Computed values

Formula & Symmetry & Case & Theory & Remark & Result \\
\hline
C & Fd-3m & S on C's site next to a vacancy of C, in its lowest form at each charge & HSE06 & - & ΔV$_{rel}$ (q = -1, E$_F$ = E$_V$) 2.7 Å^3; relaxation volume for q = -1, E$_F$ at the CBM 1.8 Å^3; linear strain dependence of the formation energy under in-plane biaxial tension on (001), defect charge -1, Fermi level pinned at the valence band edge -138 meV/%; strain derivative of the defect formation energy for uniaxial stress along [110] (tensile strain positive), charge state -1, E$_F$ at the VBM, minimum over defect orientations -195 meV/%; max ∂E$_{form}$/∂ε for [110] uniaxial stress, tension positive, maximum taken over orientations, charge state q = -1, ε$_F$ = VBM 58 meV/% \\
an N vacancy with added F near the interface of HfO2 on GaN(0001) & - & 1.5 Å into the GaN from interface 1, the Ga face, (0001), of GaN against HfO2 & r2SCAN & one site in one model; includes a wider rearrangement of the stack; its depth differs with its charge; the same calculation in HSE06 missed its lab check & Fermi level position above the GaN VBM where the stable charge state changes between +2 and 0 1.98 eV \\
hydroxyl-terminated monoclinic HfO$_2$ (-111) (terminal OH: 2.3 nm⁻², bridging OH: 2.3 nm⁻², H$_2$O: 2.3 nm⁻²) & - & Hf atom (bonded to 4 N, and to O of the surface) of intact adsorbed Hf(NMe2)4, coverage 0.76 per nm² & HSE06 ΔSCF on r2SCAN+rVV10 geometries & its lab check passed, but had no case like this; at best metastable, as a reacted form is lower; a bond of the surface opens; less sure for a transition metal in a compound & Hf 4f7/2 BE shift from the substrate signal -0.60 eV \\
bare Al(111) substrate & - & ordered monolayer of the thiol C10H5F17S (R-SH → RS* + ½ H2, R = 1H,1H,2H,2H-perfluorodecyl), 2.42 molecules per nm², 1 per cell & rev-vdW-DF2 & - & number of gauche defects in the tails 0 per cell; mean count of surface attachment bonds 2 per molecule; average distance from the adsorbate's S to the surface Al atoms it is bonded to 2.46 Å \\
Si$_2$Cl$_6$/Si$_{0.5}$Ge$_{0.5}$(100) with OH bonded to the dimer Si and H bonded to the dimer Ge, alternating from side to side along the row & - & coverage 0.82 per nm², intact & r2SCAN+rVV10 & one random arrangement of the alloy & adsorption-induced deformation energy of the surface 0.05 eV; adsorbate strain energy (distortion/interaction analysis) 0.12 eV; interaction energy between the distorted adsorbate and distorted surface -0.78 eV; E$_c$^nl contribution to E$_{ads}$ -0.46 eV \\
polar o-phase (Pca21) Hf$_{0.5}$Zr$_{0.5}$O$_2$ (011) film with 8 layers of metal ions and vacuum on both sides & - & polar axis c, Hf and Zr in alternate planes, with 3 H2O taken up on each face and 1 × (H⁺ taken off on the positive face and H⁺ added on the negative face) per 37 Å² cell & r2SCAN+rVV10 & not checked against measurements & mean length of the bonds from OH to its 3 coordinating metal ions at the positive polar termination 2.26 Å; average QTAIM charge of OH with 3 cation neighbors at the surface with positive polarization charge -0.69 e \\
amorphous In-Ga-Zn-O (In:Ga:Zn = 1:3:6) & - & O atom (bonded to 1 In, 1 Ga and 1 Zn at 1.82 to 2.17 Å), defect-free, quenched sample 8 & r2SCAN & such values missed their lab check; a learned potential made the glass & C_Q(¹⁷O) 5.39 MHz; EFG asymmetry parameter η 0.72 \\
amorphous In-Ga-Zn oxide (In:Ga:Zn = 5:1:3) & - & O atom (bonded to 4 In; 2.70 Å from the defect) (the lower in coupling of 2 such) at an O vacancy holding one H (charge -1; as H on metal; the missing O was bonded to 4 In; nearest metals In at 1.8 Å, In at 1.9 Å, In at 2.1 Å, In at 2.8 Å and Ga at 3.7 Å) & LAK on r2SCAN geometries & such values missed their lab check; a learned potential made the glass; it may ionize in a larger cell; metals trap two of the electrons, and in HSE06 such forms are almost never as stable as charge +1 & C_Q(¹⁷O) -3.45 MHz \\
O/Ru(0001) at a coverage of 11.9 atoms/nm² & - & recoil ejection of O from the surface, kick along the outward normal to the O atom, which has 3 O-Ru bonds to the surface and is outermost, 0.76 nm² cell at 0 K, one trajectory after a recoil of 5.392 eV & r2SCAN molecular dynamics & - & strongest attractive force pulling the oxygen atom back towards the surface 5.09 eV/Å; upward displacement of the O atom at maximum force 0.62 Å; polar ejection angle θ as the O clears the surface 3 degrees; lateral kinetic energy of the O atom as it clears the surface 0.00 eV; kinetic energy in the slab upon escape of the oxygen atom 0.13 eV; maximum slab-atom displacement d$_{max}$ as the O clears the surface 0.16 Å \\
gas-phase oxidative addition TaHCp2 + Si2H6 → TaH(SiH3)2Cp2 & - & - & r2SCAN-D4//ωB97X-D3(BJ) & the same calculation in ωB97M-V missed its lab check on transition metals' reaction enthalpies; strong spin-orbit coupling is left out & ΔH$_{rxn}$ at 298 K -164.0 kJ/mol \\
adsorbate-free Cu(111) & - & surface Cu atom (bonded to 9 Cu, and to O of the adsorbate; 0.1 Å above the adsorbate-free surface's top heavy atom) beside intact adsorbed POCl3, coverage 1.14 per nm² & r2SCAN+rVV10 & at best metastable, as a reacted form is lower & shortest Cu-Cu bond distance 2.54 Å; d$_{max}$(Cu–Cu) 2.55 Å; bond length between surface Cu and adsorbate O 2.20 Å \\
aqueous ScF$_2$(H$_2$O)-OSc(OH)$_2$(H$_2$O) + H$_2$O$_2$ reaction (Sc–O cleaved, etchant O–O bond preserved, Sc$_2$O$_3$ cluster model) & - & 3 further explicit waters, etchant at 1 mol/L, a path on which the metal first binds the new group & ωB97M-V/C-PCM//B3LYP-D4 & this method missed its lab check; in ωB97M-V/SMD it lies below a neighboring minimum, so is no barrier from that side; includes the metal's uptake of water; the metal may hold too few waters; forms with a further bridge, which can be much lower, were left out & TS2 free energy referenced to the free reactants (H-transfer step, T = 25 °C) -120.7 kJ/mol; ΔG(separated reactants → H-transfer TS3) at 25 °C -125.6 kJ/mol \\
m-ZrO$_2$ (001) slab in vacuum (P21/c, 6 cation layers) & - & 2×1 cell, bare, doped with 1 Y for Zr and 1 interstitial H per 54 Å² cell, dopants in the second cation layer & one-shot HSE06 on r2SCAN+rVV10 orbitals and geometries & not checked against measurements & incorporation energy of Y from bixbyite Y$_2$O$_3$ and H$_2$O, with monoclinic ZrO$_2$ as by-product -0.553 eV per Y \\
BN & F-43m & (O$_\text{N}$–O$_\text{N}$) defect complex, charge 0, Cs symmetry & HSE06 at r2SCAN's lattice & - & average O–B bond length (3 bonds) for the defect O atom closer to its nearest B 1.477 Å; mean bond length d_O–B over 3 bonds of the defect O whose shortest bond to B is the longer of the two 1.537 Å \\
gas-phase reaction MoO$_2$(NH$_2$)Br + NH$_3$ → MoO$_2$(NH$_2$)$_2$ + HBr & - & - & CCSD(T)//ωB97X-D3(BJ) & the same calculation in ωB97M-V missed its lab check on transition metals' reaction enthalpies & ΔH$_{rxn}$ at 298 K 70.4 kJ/mol \\
Al(CH$_3$)$_3$* on N(CH$_3$)$_2$-precovered Mo(321), 3.6 N(CH$_3$)$_2$ nm⁻² & - & 1.11 nm² cell & rev-vdW-DF2 & the layer rearranges into a higher form than its reference, and a lower one may exist; an adsorbed state may be short-lived; it may split as it lands & sum of net atomic Bader charges over the adsorbate -0.35 e; change in surface work function after adsorption 0.06 eV; highest harmonic vibrational frequency of the adsorbate 3060 cm^-1 \\
O vacancy with 2 N in place of 2 O beside it near the interface of Al2O3 on GaN(0001) & - & 0.8 Å into the amorphous Al2O3 from interface 1, the Ga face, (0001), of GaN against Al2O3 & HISS & one site in one model; a metastable level in HSE06; involves a charge at which two N have bonded as N2 or its anion; the defect moves or rebonds away from this site; includes a wider rearrangement of the stack; the same calculation in HSE06 missed its lab check & Fermi level position above the GaN VBM where the stable charge state changes between +3 and +2 1.93 eV; Fermi level position above the GaN VBM where the stable charge state changes between +2 and +1 2.22 eV \\
intact Al-O bond near the interface of amorphous Al$_2$O$_3$ on (-201) β-Ga$_2$O$_3$ & - & 1.1 Å into the amorphous Al2O3 from interface 2, total charge 0, reaction: Al-O + H2 → Al-H + H-O & r2SCAN + harmonic transition-state theory & one path at one site in one model; only H's modes are counted, with one too many at the saddle; no tunnelling; not checked against measurements & k$_f$,H/k$_f$,D at 125 °C 1.3; k$_f$,H/k$_f$,D at 400 °C 1.3 \\
adlayer of ZrCp on Al-terminated D023-ZrAl3(110) & - & 2.45 nm² cell & optB88-vdW//rev-vdW-DF2 & not checked against measurements; a forced packing, past saturation & average formation energy per adsorbed species at 4.9 per square nanometre, referred to solid zirconium and the gases CH$_4$ and H$_2$ 4.53 eV \\
Si–O bond cleavage in SiF$_3$-OTi(OH)$_3$ (titanium silicate cluster model) by HF$_2$⁻ in aqueous solution & - & 3 further explicit waters, etchant at 1 mol/L, an alternative to the lowest path found, associative path & r2SCAN-D4/SMD//B3LYP-D4 & this method missed its lab check; the metal has fewer neighbors than in many solids, so may react far more easily than its film; the metal may hold too few waters; forms with a further bridge, which can be much lower, were left out & effective activation Gibbs energy at 25 °C (maximum rise above the lowest preceding minimum, reactants included) 66.9 kJ/mol \\
amorphous In-Ga-Zn oxide (In:Ga:Zn = 5:1:6) & - & nearest metal to an H on metal at an O vacancy holding one H (charge +1) & r2SCAN ΔSCF & not checked against measurements; a learned potential made the glass; without the cell's charged background, about 0.2 eV higher per unit of positive charge & Ga 2p ⟨ΔE$_b$⟩ over 6 Ga sites (zero at the mean Ga binding energy of the film without defects) 0.23 eV; lowest Ga 2p chemical shift from the mean gallium binding energy in the defect-free film (6 sites where the atom is gallium) -0.08 eV; shift in Ga 2p core-electron binding energy (ΔCEBE) from the Ga average of the film without defects, maximum of 6 gallium sites 0.50 eV \\
clean (110) facet of NiAl & - & ordered monolayer of the phosphonic acid C4H11O3P (R-PO(OH)2 → RPO3* + H2, R = butyl) & optB88-vdW on rev-vdW-DF2 geometries & not checked against measurements; a small difference, which magnifies errors; at one density or more, the molecules pull a cation off the surface, and may etch it & ΔE per added molecule (3.46 → 4.33 molecules/nm², ΔE < 0 favorable) 0.3 eV \\
Ta$_2$AlC & P6$_3$/mmc & vacancy-assisted Pt migration, on Al's site, paired with a vacancy of Al & optB86b-vdW on r2SCAN geometries & the same calculation in r2SCAN missed its lab check & activation energy of diffusion at a fixed vacancy concentration 0.74 eV \\
Si(001)/Si$_4$O$_5$N$_2$ interface & - & Si dangling bond (backed by three Si, a model of the Pb1 centre) with As in place of the Si near the interface, 1.1 Å into the Si from interface 2 & HISS & one site in one model; shallow levels aren't counted & charge state of lowest formation energy over the whole Si band gap 0.00 e \\
HCOOH* → COOH* + H* on Rh(211) at a MeCp precoverage of 1.7 nm⁻² & - & 1.78 nm² cell & harmonic transition-state theory on RPBE//rev-vdW-DF2 & the layer has a lower arrangement that the search missed; any barrier to entering the layer is left out; no saddle, as the path falls straight to the products & decadic logarithm of the reactive sticking coefficient at 300 °C in the absence of blocking by the layer -2.2 \\
α-Al$_2$O$_3$ (surface orientation (1-102), no adsorbates) & - & ordered monolayer of the alcohol C18H38O (R-OH → RO* + H*, R = octadecyl, H* on a surface anion), 2.74 molecules per nm², 2 per cell & optB88-vdW on rev-vdW-DF2 geometries & this kind of calculation missed its lab check; such changes were mostly too negative & work function shift ΔΦ on coating (vacuum-level step, excluding band bending) -0.61 eV \\
*Co(CO)$_3$ decomposition to *Co(CO)$_2$ + *CO over the Si-terminated (111) facet of CoSi$_2$ already covered by 2.7 Co adatoms per nm² & - & 1.12 nm² cell & harmonic transition-state theory on r2SCAN+rVV10//rev-vdW-DF2 & the same calculation in rev-vdW-DF2 missed its lab check on clean surfaces' barriers; may include the slab's own magnetism; the program warned about an electronic state & log10(k$_{rev}$/s⁻¹) at 300 °C, per site at unit coverages 10.4 \\
a-SiO$_2$ with 4.1 surface OH sites per nm² & - & band of the bend of OH bonded to Si (mixed with the Si-O stretch of OH bonded to Si; motion of the slab's own bonds; the lower in wavenumber of 2 such; one mode per cell) at the reacting site after the step O-H* + Si(nPr)(OMe)3 → O-Si(OMe)3* + C3H8, 1.5 nm² cell & rev-vdW-DF2 & such values missed their lab check in r2SCAN+rVV10; one small patch, and a learned potential made the glass; the product may have lower forms & wave number (harmonic) 1049 cm^-1 \\
zinc-blende GaAs & F-43m & As on Ga's site next to Te on As's site, in its lowest form at each charge & DD-r2SCAN & - & minimum principal component of the elastic dipole tensor, charge state +1, Fermi level at the valence band maximum (positive for expansion) 6.2 eV; median eigenvalue of P$_{ij}$ for q = +1 and E$_F$ = E$_v$ (positive = lattice expansion) 6.2 eV; largest eigenvalue of the defect force-dipole tensor at charge +1, with the Fermi level at the valence band edge (positive when the defect expands the lattice) 11.0 eV \\
(10-10)-oriented AlN whose outermost Al atoms each carry one OH and whose outermost N atoms each carry one H & - & N atom (in C8H25HfN4; bonded to 2 C and Hf; one of 3 alike) of reacted Hf(NMe2)4 (split into C6H18HfN3 (on O) and C2H7N (with H from the slab, with no bond to the surface)), coverage 1.08 per nm² & HSE06 ΔSCF on r2SCAN+rVV10 geometries & its lab check passed, but had no case like this; the surface is metastable, as it has a lower form; other products may be lower & N 1s core ionization energy (relative to the vacuum level of the surface with no adsorbate, calibrated using one experimental peak) 401.70 eV; N 1s BE shift from the substrate signal -0.19 eV \\
third transition state in the aqueous cleavage of the Zr-N bond of Zr(OH)3-NHZr(OH)3 (a cluster model of the oxidised surface of a nitride of Zr) by HF2⁻ & - & 3 further explicit waters, etchant at 1 mol/L, a path on which the metal first binds the new group; at this point: Zr-N breaks & ωB97M-V/SMD//B3LYP-D4 & - & Zr(central)–N(leaving) Wiberg index 0.04; IAO partial charge of the central Zr 1.81 e; IAO atomic charge on the departing N atom -0.96 e \\
gaseous InMe(NiPr2) & - & name: (diisopropylamido)(methyl)indium & binary-encounter-Bethe (BEB) theory on G0W0 levels//ωB97X-D3(BJ) & this method missed its lab check & maximum of the total ionization cross section σ$_{ion}$(E) for electron collisions 28.9 Å² \\